Computed values

Bi on the Y site (Bi_Y) in cubic yttrium sesquioxide (charge -2, on the Y site with 6 O at 2.25 to 2.33 Å, atom: Bi with 4 O at 2.25 to 2.71 Å, part of the defect) was studied in PBEsol ΔSCF on r2SCAN geometries (remark: such values missed their lab check, which had only other elements; the frozen core may make Bi's shifts too large), where its Bi 4f core-level shift with respect to Bi_Y in the 0 charge state equals -1.88 eV.